Nb$_{2}$IrAl$_{3}$ (space group #194), (21-30)-oriented surface; GGA-PBEsol; workfunction 4.0 eV
Ti$_{2}$V$_{8}$O$_{15}$ (space group #15), (0 0 1)-oriented surface; r²SCAN; workfunction 3.8 eV
Ti$_{3}$ON (space group #148), (2-1-16)-oriented surface; r²SCAN; workfunction 2.8 eV
SrIr$_{2}$As$_{2}$ (space group #139), (1 0 3)-oriented surface; r²SCAN; workfunction 3.9 eV
Mn$_{3}$Bi$_{2}$Sb (space group #194), (11-22)-oriented surface; r²SCAN; workfunction 4.3 eV
Pt$_{4}$ZnSi$_{3}$ (space group #31), (2 1 0)-oriented surface; GGA-PBEsol; workfunction 4.6 eV
Ti$_{3}$Cr$_{4}$C$_{7}$ (space group #166), (01-18)-oriented surface, NM calculation; GGA-PBEsol; workfunction 4.7 eV
Zr3CuO (space group Cmcm), (010) surface; r²SCAN; workfunction 3.6 eV
Pd5InAs (space group P4/mmm), (113) surface; r²SCAN; workfunction 4.8 eV
DyNiB4 (space group Pbam), (041) surface, no spin; r²SCAN; workfunction 3.9 eV
Co5Pt2 (space group C2/m), (001) surface; r²SCAN; workfunction 4.5 eV
TaV$_{2}$P (space group #63), (1 1 2)-oriented surface; r²SCAN; workfunction 4.3 eV